First-principles data

We ran HSE06 + spin-orbit coupling on n-type conduction in LiY(BH4)4 in P-42m, No. 111 and found that its Seebeck coefficient (1e+18 cm⁻³ doping, 900 K) is -777 μV/K, its Seebeck coefficient (1e+19 cm⁻³ doping, 900 K) is -579 μV/K, its Seebeck coefficient (1e+20 cm⁻³ doping, 900 K) is -381 μV/K and its Seebeck coefficient (1e+21 cm⁻³ doping, 900 K) is -186 μV/K. When electrons in KBiS2 in R-3m is calculated with r²SCAN + spin-orbit coupling (remark: The undoped crystal's own electrons and holes change the coefficient by 10 μV/K or more up to 10¹⁸ per cm³ at 900 K, and the second set's often at heavier doping and lower temperature too. Those values hang on the gap, and on giving electrons and holes the same relaxation time. r2SCAN usually makes a gap too narrow. HSE06 gives these bands a gap of 1.54 eV), the Seebeck coefficient (1e+18 cm⁻³ doping, 900 K) is -547 μV/K, the Seebeck coefficient (1e+19 cm⁻³ doping, 900 K) is -361 μV/K and the Seebeck coefficient (1e+20 cm⁻³ doping, 900 K) is -176 μV/K. When holes in anorpiment (As2S3) in P-1 is calculated with r²SCAN + spin-orbit coupling, the Seebeck coefficient (1e+18 cm⁻³ doping, 900 K) is 682 μV/K, the Seebeck coefficient (1e+19 cm⁻³ doping, 900 K) is 484 μV/K, the Seebeck coefficient (1e+20 cm⁻³ doping, 900 K) is 288 μV/K and the Seebeck coefficient (1e+21 cm⁻³ doping, 900 K) is 112 μV/K. When n-type conduction in Ca2BiVO6 in Cmc21, No. 36 is calculated with r²SCAN + spin-orbit coupling (remark: The electrons are so heavy that they may hop rather than move in bands, which the calculation assumes), the Seebeck coefficient (1e+18 cm⁻³ doping, 900 K) is -852 μV/K, the Seebeck coefficient (1e+19 cm⁻³ doping, 900 K) is -654 μV/K, the Seebeck coefficient (1e+20 cm⁻³ doping, 900 K) is -456 μV/K and the Seebeck coefficient (1e+21 cm⁻³ doping, 900 K) is -257 μV/K. When hole carriers in SrZrV2O8 in P-3m1, No. 164 is calculated with HSE06 + spin-orbit coupling, the Seebeck coefficient (1e+18 cm⁻³ doping, 900 K) is 781 μV/K, the Seebeck coefficient (1e+19 cm⁻³ doping, 900 K) is 583 μV/K, the Seebeck coefficient (1e+20 cm⁻³ doping, 900 K) is 387 μV/K and the Seebeck coefficient (1e+21 cm⁻³ doping, 900 K) is 206 μV/K. When electrons in AuInSe2 in I-42m is calculated with HSE06 + spin-orbit coupling, the Seebeck coefficient (1e+18 cm⁻³ doping, 900 K) is -570 μV/K, the Seebeck coefficient (1e+19 cm⁻³ doping, 900 K) is -376 μV/K, the Seebeck coefficient (1e+20 cm⁻³ doping, 900 K) is -208 μV/K and the Seebeck coefficient (1e+21 cm⁻³ doping, 900 K) is -88 μV/K. We ran HSE06 + spin-orbit coupling on hole carriers in scheelite-type BaMoO4 and found that its Seebeck coefficient (1e+18 cm⁻³ doping, 900 K) is 869 μV/K, its Seebeck coefficient (1e+19 cm⁻³ doping, 900 K) is 671 μV/K, its Seebeck coefficient (1e+20 cm⁻³ doping, 900 K) is 472 μV/K and its Seebeck coefficient (1e+21 cm⁻³ doping, 900 K) is 274 μV/K. We ran r²SCAN + spin-orbit coupling on electrons in Ca3Te2S in P-3m1 and found that its Seebeck coefficient (1e+18 cm⁻³ doping, 900 K) is -638 μV/K, its Seebeck coefficient (1e+19 cm⁻³ doping, 900 K) is -440 μV/K, its Seebeck coefficient (1e+20 cm⁻³ doping, 900 K) is -247 μV/K and its Seebeck coefficient (1e+21 cm⁻³ doping, 900 K) is -86 μV/K.